Simulation summary

[r2SCAN+SOC] Th₂AsN₂ (space group I4/mmm, #139), at 2 GPa: theoretical band gap = 0.00 eV
[HSE06] InBP₂ (space group P6̄m2, #187): theoretical band gap = 0.00 eV
[HSE06] BiScO₃ (space group R3c, #161), on the lattice of BiFeO3: theoretical band gap = 4.07 eV
[PBE+D2] L10 CoFe (space group P4/mmm), at 7.5 GPa: theoretical band gap = 0.00 eV [observed: CoFe (phase not stated) at ambient pressure: band gap = 0 eV (metallic, no gap)]